Simulation summary

- amorphous SiO₂ with 4.1 OH/nm², reaction O-H* + Ru(EtCp)2 → O-Ru(EtCp)* + EtCpH (Ru(EtCp)2 = bis(ethylcyclopentadienyl)ruthenium) at a full inhibitor layer of (dimethylamino)dimethyl(octyl)silane (bound by SiMe2(nOct)(NMe2) + H* → SiC10H23* + C2H7N; 2.8 per nm²), lateral cell area 1.45 nm², under 10 Pa of gas: transition-state theory on rev-vdW-DF2//r²SCAN+rVV10 (remark: not checked against measurements; from a constrained structure, not a true saddle; one patch of a glass that a learned potential made; the final products' energy is unknown; the slab has a lower form; with estimated vibrations) log10 of the net rate per site in s⁻¹, ignoring competing reactions (150 °C) -85.8, log10 of the net rate per site in s⁻¹, ignoring competing reactions (250 °C) -70.0, log10 of the net rate per site in s⁻¹, ignoring competing reactions (350 °C) -59.3
- aminated monoclinic HfO2(001), with 3.8 bridging NH2 and 3.8 bridging OH per nm², reaction MoF6 → MoF5* + F*, 1.06 nm² cell, gas at 10 Pa: transition-state theory on optB88-vdW//r²SCAN+rVV10 (remark: r2SCAN+rVV10 missed its lab check on sticking probabilities; other bonds change too; the slab has a lower form) log10 of the reverse rate constant in s⁻¹ (250 °C) 2.2
- amorphous WO3 with 4.1 OH per nm² (a model of tungsten's native oxide), reaction O-H* + MoO2Cl2 → O-MoO2Cl* + HCl at a full inhibitor layer of trimethoxy(propyl)silane (bound by Si(nPr)(OMe)3 + H* → SiC5H13O2* + CH4O; 2.0 per nm²), less one molecule per cell,, 1.46 nm² cell: ωB97M-V//r²SCAN+rVV10 (remark: not checked against measurements; from a constrained structure, not a true saddle; one patch of a glass that a learned potential made) transition-state energy (relative to the separated reactants) -0.14 eV, activation barrier (from the adsorbed state) 0.51 eV, shift of the transition-state energy by the inhibitor (inhibited less uninhibited surface, each at its best site) 0.07 eV
- amorphous MoO3 with 4.1 OH per nm² (a model of molybdenum's native oxide), reaction Ru(tmm)(CO)3 → Ru(tmm)(CO)2* + CO (Ru(tmm)(CO)3 = tricarbonyl(trimethylenemethane)ruthenium) at a full inhibitor layer of butanethiol (bound by BuSH + OH* → C4H9S* + H2O; 4.1 per nm²), 1.46 nm² cell, gas at 10 Pa: transition-state theory on HSE06-D3(BJ)//r²SCAN+rVV10 (remark: not checked against measurements; an unconfirmed saddle; one patch of a glass that a learned potential made; the separated products may be too high; with estimated vibrations) log10 of the net rate per site in s⁻¹, ignoring competing reactions (150 °C) -27.1, log10 of the net rate per site in s⁻¹, ignoring competing reactions (250 °C) -21.8, log10 of the net rate per site in s⁻¹, ignoring competing reactions (350 °C) -18.3